{"formula": "Ca3GaO", "sg": "Pm-3m", "xc": "r2SCAN+rVV10", "formation enthalpy [eV/atom]": -1.55}
{"formula": "barium carbodiimide", "sg": "R3̄m", "xc": "PET-OMat-S (machine-learned potential)", "formation enthalpy [eV/atom]": -0.89, "measured": "BaCN2 (phase not stated): formation enthalpy -63.6 kcal/mol, or -0.689 eV/atom (298 K)"}
{"formula": "BaGa2S2Se2", "sg": "Cccm", "xc": "LDA", "remark": "doubtful: it includes the strain energy of another functional's geometry", "formation enthalpy [eV/atom]": -1.17}
{"formula": "HfZrCu", "sg": "P4/mmm", "xc": "BEEF-vdW", "formation enthalpy [eV/atom]": -0.15}